Calculated properties

Within the RPA on formation and cohesion (on PBEsol's orbitals), InCuMg in No. 189 (remark: from fcc In) is found to have a RPA formation energy of -0.11 eV atom⁻¹.

layered hexagonal MoMgN2 was studied in the RPA on formation and cohesion (on PBEsol's orbitals), where its RPA formation energy equals -0.94 eV atom⁻¹ and its atomisation energy per atom within the random phase approximation (RPA) equals 5.29 eV atom⁻¹.

Mg5Ba in No. 191 was studied in the RPA on formation and cohesion (on PBEsol's orbitals), where its RPA formation energy equals -0.08 eV atom⁻¹ and its atomisation energy per atom within the random phase approximation (RPA) equals 1.52 eV atom⁻¹.

Within the RPA on formation and cohesion (on PBEsol's orbitals), Heusler InNi2Mg (remark: from fcc In) is found to have a RPA formation energy of -0.22 eV atom⁻¹.